LaRu2SiAs [I4mm], (100) surface, 10.5 Å film by r2SCAN+SOC -> work function Φ 4.04 eV
InZr$_2$ [#194], neutral interstitial H atom (H$_\text{i}$), 36-atom simulation cell by DFT (r2SCAN) -> largest atomic shift in the host crystal 0.065 Å
Sr6RhGa2 [P-62m], (10-10) surface, 22.9 Å film by DFT (r2SCAN) -> average DOS within approximately ±0.2 eV of the Fermi level 0.688 states/eV per atom
Hf3VC4 [Pm-3m] by HSE03 -> average DOS within approximately ±0.4 eV of the Fermi level 0.262 states/eV per atom
Zn$_2$SrRb$_2$Se$_4$ [#12] by evGW0@r2SCAN -> theoretical band-gap energy 3.31 eV
Zn$_6$CdPbSe$_8$ [#111], neutral Zn vacancy (V$_\text{Zn}$) (site 2 of 3), 32-site supercell, all Δμ = 0 relative to the elemental phases by DFT (r2SCAN) -> defect formation enthalpy ΔH$_f$ 1.85 eV
Ni$_2$PdS$_4$ [#141], neutral S vacancy (V$_\text{S}$), 28-atom simulation cell by DFT (LDA) -> average DOS within approximately ±0.4 eV of the Fermi level 0.539 states/eV per atom
ordered PtS$_{0.25}$Se$_{1.75}$ [#156], neutral interstitial Li atom (Li$_\text{i}$), 36-site supercell, all Δμ = 0 relative to the elemental phases by rVV10 -> defect formation enthalpy ΔH$_f$ -0.99 eV